Calculated properties

* F* on Si-terminated PtSi(011), axes b < a < c, the most weakly bound atom of an adsorbed layer of 10.1 F atoms/nm² (8 per cell), with the others left on the surface, most stable site: rev-vdW-DF2 (remark: the layer reconstructs the surface, and other reconstructions may be lower; metastable, as a structure with a displaced host atom lies lower) vibrational wavenumber of F in the frozen host (lowest of its three modes) 105 cm-1, middle of three vibrational eigenfrequencies with only the F atom free to move 160 cm-1, frequency ν of the stiffest of the three localized F modes with the host held fixed 653 cm-1
* excess fluorine atom in a-Ru80P20, in one cell, at the highest saddle of the easiest endless path, with nearby atoms Ru 2.09, Ru 2.16, Ru 2.19, Ru 2.24 Å away: r2SCAN (remark: a learned potential made the glass; no mode is imaginary here, as the unstable one also moves the host) vibrational frequency ν_min of F (lowest of 3 modes, fixed host) 191 cm-1, rigid-host ν_vib(F) for the middle of the three modes 315 cm-1, frequency of the highest of three localized F vibrations with the host held fixed 453 cm-1